Simulation summary

r2SCAN+U run on FeH2P3O10 in P2_1/c, no. 14 finished: E_form = -2.1 eV/atom
r2SCAN run on TaW2MnB4 in Pmm2, no. 25 finished: electric field gradient (EFG) V_zz at tantalum nuclei = -6.00 ×10²¹ V/m², Ta-site field-gradient asymmetry parameter = 0.26, abs(C_Q) for Ta = 460 MHz, Ta NQR frequency ν_NQR (highest line) = 97.9 MHz, electric field gradient (EFG) V_zz at manganese nuclei = -1.69 ×10²¹ V/m², Mn-site field-gradient asymmetry parameter = 0.81
r2SCAN+U run on MnUF6·3H2O in C2/c, no. 15 finished: VB effective density of states at 300 K = 9.7e+20 per cm³, ΔE to next VB (same spin) = 0.00 eV, energy distance to the opposite-spin VBM = 2.68 eV
r2SCAN run on K2LiPO4 in C2/m finished: E_form = -2.5 eV/atom
r2SCAN with spin–orbit coupling run on KIn3Cl6 in P2_1/c, no. 14 finished: E_g (r2SCAN+SOC) = 2.97 eV
r2SCAN run on alpha-PbF2 in Pnma finished: valence-band separation E_v1 − E_v2 = 0.16 eV
r2SCAN run on SrRu2AsP in I4mm, no. 107 finished: σ_abs/V for a small spherical nanoparticle in water at λ = 400–700 nm = 17 μm²/μm³, σ_abs/V for a small spherical nanoparticle in water at λ = 700–1350 nm = 6.6 μm²/μm³
r2SCAN run on ScMgCuGa in F-43m, no. 216 finished: Sc 3d PDOS per atom integrated over occupied states = 2.1, barycentre of the filled part of the Sc 3d band referenced to the Fermi energy = -2.08 eV, Cu 3d PDOS per atom integrated over occupied states = 9.8, barycentre of the filled part of the Cu 3d band referenced to the Fermi energy = -3.25 eV, Ga 4s PDOS per atom integrated over occupied states = 1.4, barycentre of the filled part of the Ga 4s band referenced to the Fermi energy = -6.79 eV
r2SCAN+rVV10 run on Eu2SnS4 in Pbam, no. 55 finished: bulk modulus B_0 = 64 GPa
r2SCAN+rVV10 run on BiHg4S2Cl5 in P2_1, no. 4 finished: valence-band separation E_v1 − E_v2 = 0.04 eV
r2SCAN+rVV10 run on PbO2 (lead dioxide) in P2_1/m, no. 11 finished: ⟨V_Bader⟩(Pb) = 22.7 Å³, ⟨V_Bader⟩(O) = 14.0 Å³
r2SCAN run on Sc3AgZn2 in P4/mmm, no. 123 finished: unscreened free-carrier plasma energy ħω_p = 4.19 eV, lowest of the three principal unscreened plasma energies = 3.94 eV, energy of the lowest plasmon mode = 12.64 eV, negative of the ratio of the real to the imaginary part of the permittivity at 633 nm = 0.04, fraction of incident sunlight absorbed by an opaque specimen = 46 %, visible light transmittance of a 10 nm film = 35 %
r2SCAN run on ZrCoSi2 in Immm finished: electric field gradient (EFG) V_zz at cobalt nuclei = 1.46 ×10²¹ V/m², Co-site field-gradient asymmetry parameter = 0.29, abs(C_Q) for Co = 14.8 MHz, Co NQR frequency ν_NQR (highest line) = 3.15 MHz
r2SCAN run on Al2(Se2O5)(SeO3)2 in Pc, no. 7 finished: Al 3p PDOS per atom integrated over occupied states = 0.7, mean energy of the filled aluminum 3p states measured from the valence band edge = -4.80 eV, Se 4p PDOS per atom integrated over occupied states = 2.1, mean energy of the filled selenium 4p states measured from the valence band edge = -4.94 eV, O 2p PDOS per atom integrated over occupied states = 4.9, mean energy of the filled oxygen 2p states measured from the valence band edge = -2.88 eV
r2SCAN run on MgHfTi in P4/nmm, no. 129 finished: Ti-projected spin moment magnitude from a calculation with spin-orbit coupling = 0.32 μ_B
r2SCAN run on SrAgZn3 in Cmcm finished: bare plasma frequency ω_pl = 4.50 eV, root mean square (RMS) electron velocity on the Fermi surface = 5.42 ×10⁵ m/s, bulk resistivity × electron mean free path = 14.9 ×10⁻¹⁶ Ω m², lowest free-carrier plasma energy = 3.64 eV, maximum Drude plasma frequency = 5.14 eV, ρλ product along the best axis = 12.3 ×10⁻¹⁶ Ω m²
r2SCAN run on BaAl4O7 in Pnma, no. 62 finished: valence-band separation E_v1 − E_v2 = 0.00 eV
r2SCAN run on LaAgCu2F8 in I-4, no. 82 finished: d_NN(Cu–F) = 1.88 Å, d_NN(La–F) = 2.40 Å, d_NN(Ag–F) = 2.51 Å
r2SCAN run on K2NiP2 in Cmcm, no. 63 finished: average Bader charge of K = 0.77 e, average Bader charge of Ni = 0.05 e, average Bader charge of P = -0.80 e
r2SCAN run on MnNi2Rh in P4/mmm, no. 123 finished: E_form = -0.2 eV/atom
r2SCAN+U shifted to the HSE06 gap run on Ce3WO6Cl3 in P6_3/m, no. 176 finished: long-wavelength index of refraction = 2.07, optical permittivity ε_opt = 4.30, real part of the complex refractive index at 589 nm = 2.12, long-wavelength birefringence = 0.077, birefringence (λ = 589 nm) = 0.082, Abbe number = 28
r2SCAN+rVV10 run on Ba2PtAuN in P4/mmm finished: bulk modulus B_0 = 69 GPa
r2SCAN+rVV10 run on RbTlPaBr6 in P-31c, no. 163 finished: electron density-of-states effective mass = 13 m_0, effective conduction band density of states (300 K) = 1.2e+21 per cm³, energy distance to the next-lowest conduction band with the same spin orientation = 0.00 eV, energy of the opposite-spin conduction band minimum above the CBM = 0.41 eV, m_h* (DOS) = 21 m_0, VB effective density of states at 300 K = 2.4e+21 per cm³
r2SCAN run on Ni8Sb in I4/mmm finished: worst-axis resistivity scaling figure of merit ρ_0 × λ = 8.89 ×10⁻¹⁶ Ω m², degree of transport spin polarisation = 34 %
r2SCAN run on LuGaTeO6 in P312, no. 149 finished: in-plane (ab) hole effective mass = 8.7 m_0, c-axis hole effective mass = 3.0 m_0
r2SCAN with spin–orbit coupling run on BaLa2WO7 in P21/c finished: SOC-induced valence-band spin splitting = 0.00 meV, valence-band spin-splitting coefficient α = 0.00 eV Å, CB spin splitting = 0.00 meV, SOC-induced spin-splitting parameter α (conduction band) = 0.00 eV Å
r2SCAN run on Y2Ru2Sn2C in C2/m finished: stiffness coefficient c11 = 181 GPa, stiffness coefficient c12 = 68.3 GPa, stiffness coefficient c13 = 57.2 GPa, stiffness coefficient c22 = 167 GPa, stiffness coefficient c23 = 99.1 GPa, stiffness coefficient c33 = 146 GPa
r2SCAN+U run on MnIn2F8 in C2/m, no. 12 finished: bandgap pressure coefficient α_P = -73.5 meV/GPa, calculated volume deformation potential of the band gap a_V = 5.32 eV, calculated hydrostatic deformation potential of the lowest direct gap (dE/d ln V) = 5.32 eV, slope of ln(magnetic moment) vs. ln(volume) = 0.02, bulk modulus of elasticity = 72.4 GPa
r2SCAN+rVV10 shifted to the HSE06 gap run on (H3O)2SO4·6H2O in Cc, no. 9 finished: E_onset (direct absorption, α = 1/μm) = 8.10 eV, calculated excess of the optical onset over the energy gap = 0.94 eV, E_onset (direct absorption, α = 10/μm) = 9.08 eV, direct-transition absorption coefficient α(589 nm) = 0.00 per μm, maximum theoretical PV efficiency for a 0.5-micrometer-thick absorber (direct absorption only) = 0.0 %
r2SCAN run on HfZr8 in P6/mmm finished: shortest Zr–Zr bond length = 2.89 Å, shortest Hf–Hf bond length = 3.15 Å
r2SCAN run on Ca3MgZn in Pm-3m finished: Zn 3d PDOS per atom integrated over occupied states = 10, barycentre of the filled part of the Zn 3d band referenced to the Fermi energy = -7.07 eV
r2SCAN run on Nb3ZnN in Cmcm finished: R at λ = 450 nm = 53 %, R at λ = 550 nm = 55 %, R at λ = 633 nm = 57 %, R at λ = 650 nm = 57 %